Simulation summary

r2SCAN+rVV10 run on Na₄Se₄Sn (P4̄2₁c) finished: formation energy from the elements = -1.1 eV per atom
r2SCAN+D4 run on GeTe (Pnma) finished: electron effective mass for density of states calculations = 0.82 mₑ, smallest vertical gap to the next band up among states near the conduction band edge = 1.27 eV, electron effective mass in the lightest direction = 0.09 mₑ, electron effective mass in the heaviest direction = 2.00 mₑ, vertical energy gap from the conduction band edge to the next band up = 1.93 eV, valence-band DOS effective mass = 0.57 mₑ